First-principles data

Formula  Symmetry  System  Method  Remark  Result
TaCrAlC  P-6m2  (11-20) surface, 7.4 Å film  PBEsol  doubtful  net magnetic moment μ 0.2 μ_B/atom
Ca2CoCuN2 (calcium cobalt copper nitride)  Pmmm  Ni incorporated on the Co sublattice, 1 out of 4  optPBE-vdW  doubtful: the moment doesn't fit the electron count, so bands are partly filled on this k-mesh  net spin magnetic moment per cell 0.601 μ_B; maximum spin magnetic moment on a single atom 1.006 μ_B
Sr2La3ScSn2O12  R3  -  r2SCAN  -  directional harmonic mean hole mass ⟨1/mh*⟩⁻¹ 2.425 m₀; SrLa2SnO6–SrSc2SnO6 mixing energy (R3 endmembers as reference) -27.99 meV per atom
Sc6IrCo5 intermetallic  Cmmm  -  SevenNet-0 (machine-learned potential)  -  G_VRH 39.30 GPa; isotropic Young's modulus in the Voigt–Reuss–Hill (VRH) scheme 108.4 GPa; νH 0.379; polycrystalline longitudinal elastic wave velocity vl 5.469 km/s; polycrystalline shear wave velocity 2.418 km/s; Debye temperature from elastic wave velocities 325.4 K
mitrofanovite Pt3Te4  -  S incorporated on the Te sublattice (site 1 of 2), 1 out of 16  r²SCAN+D3(BJ)-ATM  -  N(E) within ~0.4 eV of EF 0.314 states/eV per atom
Pd5Ni2 intermetallic  I4/mmm  (100) face, 6.7 Å thin film  LDA  -  net magnetic moment μ 0.4 μ_B/atom
YAlO3 (yttrium aluminum oxide)  Pmc21  (010) face, 11.3 Å thin film  vdW-DF  -  IP 6.1 eV
CoNi intermetallic  P-6m2  (11-20) face, 7.4 Å thin film  EAM (force field)  -  E_surf 2.2 J/m²